## Pd3Pt2NiGe3 in Pm
revTPSS results
density of states within about 0.4 eV of the Fermi level: 0.267 states/eV per atom

## ordered Hf0.75Ti0.25N in Pmm2, no. 25, V(Hf)^{0} (site 1 of 3), 32-site supercell
DFT-r2SCAN results
density of states within about 0.4 eV of the Fermi level: 0.280 states/eV per atom

## B2 PdMn in Pm-3m
WC results
density of states within about 0.4 eV of the Fermi level: 0.546 states/eV per atom
spin polarisation near the Fermi level: -43.28 %
largest spin moment on one atom: 3.886 μB
lab value: PdMn (CuAuI type, P4/mmm): ordered moment 4.4 μB (for Mn, 298 K, neutron diffraction)

## SnGeSi4 in Cm, no. 8, P(Si) (site 3 of 8), 1 in every 24 substituted
DFT-PBEsol results
density of states within about 0.4 eV of the Fermi level: 0.116 states/eV per atom

## TaW2N3 in P-6m2, no. 187, S(N) (next to 6 W), 1 in every 12 substituted
LAK results
density of states within about 0.4 eV of the Fermi level: 0.378 states/eV per atom

## Sr3CrN3 in P63/m
DFT-PBEsol results
density of states within about 0.4 eV of the Fermi level: 0.294 states/eV per atom

## CoBi in P63/mmc
DFT-r2SCAN results
density of states within about 0.4 eV of the Fermi level: 0.856 states/eV per atom

## ordered Hf0.5Ti0.5VO4 in Immm, no. 71
WC results
density of states within about 0.4 eV of the Fermi level: 0.428 states/eV per atom
spin polarisation near the Fermi level: 97.45 %
largest spin moment on one atom: 0.951 μB

## dinickel boride (Ni2B) in I4/mcm, no. 140, S(B), S doping level: 12.5%
DFT (LDA) results
density of states within about 0.4 eV of the Fermi level: 0.551 states/eV per atom

## Co2NiSi6 in C2/m, no. 12, Sn(Si) (next to 4 Co), 1 in every 24 substituted
DFT-PBEsol results
density of states within about 0.4 eV of the Fermi level: 0.241 states/eV per atom

## diiridium phosphide (Ir2P) in Fm-3m, no. 225
optB88-vdW results
density of states within about 0.4 eV of the Fermi level: 0.341 states/eV per atom

## Hf6CoNi3Si6 in Cm
DFT-PBEsol results
density of states within about 0.4 eV of the Fermi level: 0.552 states/eV per atom
energy of mixing from Hf3Co2Si3 and Hf3Ni2Si3 in the Cmcm structure: 1.747 meV/atom

## BaGa2H2 in P-3m1, no. 164, O(H), 1 in every 12 substituted
DFT (LDA) results
density of states within about 0.4 eV of the Fermi level: 0.102 states/eV per atom

## InGaNAs in P3m1, no. 156
DFT-PBEsol results
density of states within about 0.4 eV of the Fermi level: 0.309 states/eV per atom

## WMoAl10 in P312, neutral Al vacancy (site 4 of 5), 36-atom cell
DFT-PBEsol results
density of states within about 0.4 eV of the Fermi level: 0.288 states/eV per atom

## ThCr2Si2-type LaPd2As2, Au(Pd), 1 in every 10 substituted
DFT-PBE results
density of states within about 0.4 eV of the Fermi level: 0.385 states/eV per atom

## WNbSi4 in C2/m, no. 12, W(Nb)^{0}, 36-site supercell
DFT-PBEsol results
density of states within about 0.4 eV of the Fermi level: 0.259 states/eV per atom

## PdNiZn2 in Pmmm, no. 47, Cd(Pd), 1 in every 8 substituted
DFT-r2SCAN results
density of states within about 0.4 eV of the Fermi level: 0.320 states/eV per atom

## Nb3MoS8 in Cm, no. 8
rev-vdW-DF2 results
density of states within about 0.4 eV of the Fermi level: 0.538 states/eV per atom

## PdSeS in P21/c, no. 14
TPSS results
density of states within about 0.4 eV of the Fermi level: 0.235 states/eV per atom

## TaNbC in P3m1, neutral C vacancy, 27-atom cell
DFT-PBEsol results
density of states within about 0.4 eV of the Fermi level: 0.495 states/eV per atom

## MgZn2-type ScRu2
DFT-PBEsol results
density of states within about 0.4 eV of the Fermi level: 1.023 states/eV per atom

## Z phase (NbCrN)
DFT-PBEsol results
density of states within about 0.4 eV of the Fermi level: 0.410 states/eV per atom

## Ga3AsSb2 in P3m1, no. 156, Cu(i)^{0}, 24-site supercell
optB88-vdW results
density of states within about 0.4 eV of the Fermi level: 0.120 states/eV per atom

## TaMo3S6Se2 in Pm, Br substituting for S (site 2 of 6), 1 in 12
DFT (LDA) results
density of states within about 0.4 eV of the Fermi level: 0.154 states/eV per atom

## Sr-122 (SrFe2As2) in I4/mmm, no. 139
PW91 results
remark: doubtful
density of states within about 0.4 eV of the Fermi level: 0.752 states/eV per atom

## AuInO2 in R-3m, no. 166, Au(In)^{0}, 28-site supercell
AM05 results
density of states within about 0.4 eV of the Fermi level: 0.300 states/eV per atom

## Zr2AgCuSi4 in P-4m2, no. 115, Pt(Ag), 1 in every 4 substituted
DFT-PBEsol results
density of states within about 0.4 eV of the Fermi level: 0.392 states/eV per atom

## MgAl3 in Cmmm, Zn substituting for Al (next to 8 Al and 4 Mg), 1 in 24
DFT-PBEsol results
density of states within about 0.4 eV of the Fermi level: 0.361 states/eV per atom

## VAlO3 in R-3, no. 148
DFT-r2SCAN results
remark: doubtful
density of states within about 0.4 eV of the Fermi level: 0.224 states/eV per atom
spin polarisation near the Fermi level: 100 %

## Ti3Pd5 in P4/mmm, no. 123, Sc(Ti) (next to 10 Pd and 4 Ti), 1 in every 12 substituted
DFT-PBE results
density of states within about 0.4 eV of the Fermi level: 0.778 states/eV per atom

## Ti3TaSi8 in Amm2, no. 38
DFT-PBE results
density of states within about 0.4 eV of the Fermi level: 0.353 states/eV per atom